Simulation summary

a-In–Ga–Zn–O with cation ratio In:Ga:Zn = 1:2:1, In atom (with a share of the trapped electrons; neighbours O at 2.14, 2.19, 2.41 and 2.44 Å; nearest metal Ga at 2.98 Å; 1.62 Å from the defect) at an O vacancy (charge 0; the missing O was bonded to 1 In and 2 Ga; nearest metals In at 1.6 Å, Ga at 1.7 Å, Ga at 2.9 Å, In at 3.1 Å and Zn at 3.4 Å); LAK on r²SCAN geometries (remark: such values missed their lab check, which had only other elements; a learned potential made the glass; includes a lasting rearrangement of the glass; the sign means little, as η is near 1); quadrupole coupling C_Q of ¹¹⁵In -358 MHz; field-gradient asymmetry η 0.99
polar orthorhombic (Pca21) HfO2 with Y on 3.12% of the cation sites, Sc on 3.12% of the cation sites and compensating vacancies on 1.56% of the O sites, stress-free, one quasi-random Hf30YScO63 cell, lowest unconstrained path found for polarization reversal in 32 formula units; r2SCAN (remark: not checked against measurements); switching barrier 55.6 meV per formula unit
Al adatom on Al-terminated D023 Al3Zr(110), lowest-energy termination, no surface reconstruction; PBEsol + transition-state theory with r²SCAN vibrations (remark: the same calculation in r2SCAN missed its lab check on pure metals' adatoms); log10 of the defect's own diffusion coefficient in cm²/s at 300 °C (across [-110]) -10.9; log10 of the surface mass-transport diffusivity δD in cm³/s at 100 °C (across [-110], stoichiometric crystal) -27.7; log10 of the surface mass-transport diffusivity δD in cm³/s at 300 °C (across [-110], stoichiometric crystal) -21.0; log10 of the surface mass-transport diffusivity δD in cm³/s at 400 °C (across [-110], stoichiometric crystal) -19.2
Si(100)-(2×1), with one H on each dimer atom, acetic acid adsorbed, 1.18 nm² cell; r²SCAN+rVV10; change in the cell's dipole moment on adsorption (positive if its positive end points outward) 0.28 e Å; zero-point correction to the adsorption energy 0.02 eV; harmonic entropy of adsorption (250 °C, 1 bar) -145 J/(mol K)
(2×2)-O/Ru(0001) (0.25 ML, hcp hollow), N atom (bonded to 2 C and Zr, and to Ru of the surface; one of 2 alike) of intact adsorbed Zr(NMe2)4, surface coverage 0.99 nm⁻²; RPBE ΔSCF on r²SCAN+rVV10 geometries (remark: its lab check passed, but had no case like this); core-level N 1s binding energy (from the Fermi level, calibrated to one measured line) 397.59 eV
tBuNH2 adsorbed on bare cubic TaN(100), distorted, molecularly adsorbed at 0.65 per nm²; r²SCAN+rVV10 (remark: the thin slab distorts; the surface is metastable, as it has a lower form); deformation energy of the surface 0.13 eV; deformation energy of the adsorbate 0.07 eV; interaction energy of the deformed adsorbate and surface -1.86 eV; nonlocal dispersion term of the adsorption energy -0.48 eV
gaseous Ta(NtBu)(NEt2), name: (tert-butylimido)(diethylamido)tantalum; binary-encounter-Bethe (BEB) theory on Hartree-Fock orbitals with an ωB97M-V threshold (remark: not checked against measurements; Hartree-Fock's electronic state may differ from DFT's); electron-impact ionization rate coefficient (Maxwellian electrons, kT = 2 eV) 2e-15 m³/s; electron-impact ionization rate coefficient (Maxwellian electrons, kT = 3 eV) 1e-14 m³/s; electron-impact ionization rate coefficient (Maxwellian electrons, kT = 5 eV) 4.9e-14 m³/s; electron-impact ionization rate coefficient (Maxwellian electrons, kT = 10 eV) 2.2e-13 m³/s
non-crystalline Ga-Zn oxide of metal composition Ga:Zn = 1:5, Zn atom (neighbours O at 1.82, 1.89 and 1.95 Å; nearest metal Ga at 2.66 Å; 2.43 Å from the defect) at an O vacancy (charge +2; the missing O was bonded to 4 Zn; nearest metals Zn at 2.4 Å, Zn at 2.5 Å, Zn at 2.5 Å, Zn at 2.7 Å and Zn at 3.6 Å); r2SCAN (remark: not checked against measurements; a learned potential made the glass; without the cell's charged background, about 0.2 eV higher per unit of positive charge; with the core hole its sign may differ); initial-state Zn 1s binding-energy shift (relative to its element's mean in the defect-free film) 1.40 eV; initial-state Zn 1s binding-energy shift (relative to the same atom without the defect) 1.22 eV
vacancy-compensated Y-doped Pca2₁ Hf0.5Zr0.5O2, Y on 6.25% of cation sites and vacancies on 1.56% of O sites, biaxially strained (0%) (111) film, single Hf15Zr15Y2O63 SQS, coherent polarization reversal through the tetragonal structure; r2SCAN (remark: not checked against measurements); switching barrier 48.3 meV per formula unit; energy of the reversed state relative to the start, with the dopants left in place 16.3 meV per formula unit; spontaneous polarization (half the charge switched along c) 47.1 μC/cm²
dissociative attachment process e + PtOBr2 → Br⁻ + PtOBr in the gas phase; r²SCAN-D4//ωB97X-D3(BJ) (remark: not checked against measurements; a ground state's spin is unsure); thermochemical threshold energy at 0 K -1.33 eV
Mo(N(CH3)2)4 adsorbed on Mo(111); optB88-vdW//rev-vdW-DF2 (remark: the same calculation in rev-vdW-DF2 missed its lab check on binding energies); harmonic free energy of adsorption at 10 Pa (200 °C) -1.84 eV; harmonic free energy of adsorption at 10 Pa (300 °C) -1.49 eV; harmonic free energy of adsorption at 10 Pa (400 °C) -1.14 eV
second transition state in the aqueous cleavage of the Si-Si bond of Si(SiH3)2(OH)-SiH3 (a cluster model of silicon) by HF2⁻, no further explicit waters, etchant at 1 mol/L, associative path; at this point: Si-Si breaks and 2 H transfers; B3LYP-D4/C-PCM; Si-Si distance (bond to the leaving group) 3.685 Å; magnitude of the imaginary frequency 57 cm-1
F-terminated amorphous Al2O3 (7.2 F nm⁻²), MoF6 adsorbed, in-plane cell area 1.11 nm², pressure of the gas 10 Pa; transition-state theory on r²SCAN+rVV10 (remark: not checked against measurements; a lower, reacted state exists; includes a rearrangement of the surface; one patch of a glass that a learned potential made; the slab has a lower form); log10 of the equilibrium fractional coverage by the intact molecule, ignoring reactions (250 °C) 0.0
reduced-density amorphous InGaZnO4 (ρ = 5.53 g cm⁻³), Zn atom (bonded to 5 O at 1.92 to 2.23 Å), melt-quench model no. 4, without defects; LAK on r²SCAN geometries (remark: such values missed their lab check; a learned potential made the glass); quadrupole coupling C_Q of ⁶⁷Zn -13.5 MHz
rutile tin(IV) oxide, F-for-O substitution, charge +1, atom: O with 3 Sn at 2.04 to 2.11 Å and 1 F at 2.60 Å, 2.6 Å from the defect; r²SCAN ΔSCF (remark: such values missed their lab check); core-level O 1s binding-energy shift (relative to the perfect crystal) 0.72 eV; initial-state part of the O 1s shift (relative to the perfect crystal) 0.73 eV; final-state (screening) part of the O 1s shift (relative to the perfect crystal) -0.01 eV
4H-SiC (space group P63mc), As on Si's site next to C on Si's site, 4H polytype, charge +1, C1 symmetry, local vibrational mode: the 2nd highest of 6 found about its light atoms, mostly of atoms other than the defect's C, in a phonon gap; RPBE at r²SCAN's lattice (remark: its lab check passed, but had no case like this; the defect has a further local mode, which wasn't calculated); harmonic wavenumber 709 cm-1
Zn on Sn's site in free-standing monolayer 1T-SnSe2; r²SCAN+rVV10 + SOC (remark: one charge is never the lowest in HSE06 (negative U); such values missed their lab check); transition level above valence band (0/-1) 1.05 eV; transition level below conduction band (0/-1) 0.02 eV; transition level relative to the vacuum level (0/-1) -5.24 eV; transition level above valence band (-1/-2) 1.27 eV; transition level below conduction band (-1/-2) -0.19 eV; transition level relative to the vacuum level (-1/-2) -5.03 eV
gaseous GeMe3(NH2), name: aminotrimethylgermane; binary-encounter-Bethe (BEB) theory on Hartree-Fock orbitals with an ωB97M-V threshold (remark: not checked against measurements); total electron-impact ionization cross section at 10 eV 0.135 Å²; total electron-impact ionization cross section at 12 eV 0.560 Å²; total electron-impact ionization cross section at 15 eV 1.76 Å²; total electron-impact ionization cross section at 20 eV 5.19 Å²; total electron-impact ionization cross section at 30 eV 10.1 Å²; total electron-impact ionization cross section at 50 eV 14.0 Å²
solid Mo(C12H18)(CO)3 (C12H18 has SMILES Cc1c(C)c(C)c(C)c(C)c1C), molecular crystal, space group Pbca, 8 formula units per primitive cell, hypothetical packing copied from the Cr analogue; r²SCAN+rVV10//rev-vdW-DF2 (remark: the same calculation in rev-vdW-DF2 missed its lab check on differences between like compounds); static sublimation energy (no vibrations) 138.5 kJ/mol; sublimation enthalpy at 298 K (estimated as the static energy minus 2RT) 133.5 kJ/mol
bare TiN(100) slab, reaction MoCp2H2 → MoH2(C5H5)* + C5H5* (MoCp2H2 = bis(cyclopentadienyl)dihydridomolybdenum) at a full inhibitor layer of aniline (bound by aniline → C6H6N* + ½ H2; 4.5 per nm²), in-plane cell area 1.78 nm², pressure of the gas 10 Pa; transition-state theory on optB88-vdW//r²SCAN+rVV10 (remark: not checked against measurements; from a constrained structure, not a true saddle; its electronic state is in doubt; the inhibitors move aside, over an unknown barrier; with estimated vibrations); Arrhenius activation energy of the reaction from the adsorbed state (250 °C) 4.36 eV; log10 of the rate constant of the reaction from the adsorbed state in s⁻¹ (250 °C) -29.7
gas-phase dissociation SnCl2(thf) → SnCl(thf) + Cl, thf: tetrahydrofuran; B2GP-PLYP-D3(BJ)//ωB97X-D3(BJ) (remark: not checked against measurements); bond dissociation energy at 0 K 4.11 eV
α-quartz silicon(IV) oxide (space group P3_221, no. 154), F-for-O substitution next to a B-for-Si substitution, charge 0, C1 symmetry, local vibrational mode: the highest of 5, mainly a stretch of O-B; PBEsol at r²SCAN's lattice (remark: its lab check passed, but had no case like this); harmonic wavenumber 1340 cm-1
Al (space group Fm-3m), step along [011] on the (100) surface, unreconstructed, one layer high, from the vicinal (5 -1 1) surface with terraces 7.1 Å wide, for the Al atom with 10 neighbours within 3.41 Å; PBEsol; outward displacement from the bulk site (normal to the vicinal surface) 0.11 Å; mean change in its bond lengths from the bulk 0.6 %
gaseous LaMe2(OH), name: hydroxodimethyllanthanum; ωB97X-D3(BJ); zero-point energy 2.111 eV
In2O3 in the amorphous state, mean spectrum of 8 random O atoms, no defects, quench #1, broadening = 1 eV, energy calibrated to expt. ZnO peak; LAK with a full core hole on r²SCAN geometries (remark: such values missed their lab check; a learned potential made the glass); onset of the O K-edge absorption (where the cross-section reaches 0.25 Mb) 531.59 eV; centroid of the O K-edge absorption (over 528 to 548 eV) 538.10 eV; peak energy of the O K-edge absorption (1st of 2 peaks) 533.5 eV; peak energy of the O K-edge absorption (2nd of 2 peaks) 537.9 eV
amorphous HfO2 with 6.7 OH per nm², inhibitor layer of benzenethiol (bound by PhSH + OH* → C6H5S* + H2O), 1.19 nm² cell; HSE06-D3(BJ)//r²SCAN+rVV10 (remark: r2SCAN+rVV10 missed its lab check on layers' densities and losses; one patch of a glass that a learned potential made; the full layer is unfavourable at 200 °C and 100 Pa); saturation coverage (until sites run out or further molecules gain over 0.7 eV less than the first) 4.2 molecules per nm²
an isolated pair of neutral Si and Ni atoms, lowest electronic state found, head-on collision, by centre-of-mass energy; scalar-relativistic MP2 (remark: not checked against measurements; less sure, as one determinant describes the pair poorly); distance of closest approach (at 100 eV) 0.872 Å
Rh(111) (clean surface), Mo atom (in C4MoO4; bonded to 4 C and O, and to 4 Rh of the surface) of reacted Mo(CO)6 (split into C4MoO4 (on Rh) and 2 × CO (on Rh)), surface coverage 1.01 nm⁻²; PBEsol ΔSCF on r²SCAN+rVV10 geometries (remark: its lab check passed, but had no case like this; its calibration, in a metal, may not carry over; other products may be lower; less sure for a transition metal in a compound); core-level Mo 3d5/2 binding energy (from the Fermi level, calibrated to one measured line) 227.49 eV
bare Ge(100), with buckled dimers (p(2×2)), PH3 adsorbed, 1.28 nm² cell, gas at 10 Pa; transition-state theory on rev-vdW-DF2//r²SCAN+rVV10 (remark: this method missed its lab check on desorption); log10 of the equilibrium fractional coverage by the intact molecule, ignoring reactions (250 °C) -4.0
α-germanium(II) telluride, B-for-Ge substitution; HSE06 (remark: a charge may not be stable; this method missed its lab check); lowest stable charge -1 e
the reaction Ti(N(CH3)2)4* → Ti(CH3NCH2)(N(CH3)2)3* + H* on Si-terminated TiSi(210) (axes b < c < a); harmonic transition-state theory on RPBE//rev-vdW-DF2 (remark: the reactant is unbound in this method, so this means little); log10 of the forward rate constant in s⁻¹ (200 °C) 5.2; log10 of the forward rate constant in s⁻¹ (300 °C) 6.3; log10 of the forward rate constant in s⁻¹ (400 °C) 7.0
the gas-phase ion-pair formation e⁻ + InMe2F → InMe2⁺ + F⁻ + e⁻; ωB97M-V//ωB97X-D3(BJ) (remark: not checked against measurements); thermochemical threshold energy at 0 K 7.71 eV